DFT results

Within DFT-r2SCAN, tetragonal CmSiO4 [I4_1/amd, No. 141] is found to have a reflectivity at 450 nm of 4 %, a reflectivity at 550 nm of 9 %, a reflectivity at 633 nm of 17 % and a reflectivity at 650 nm of 20 %.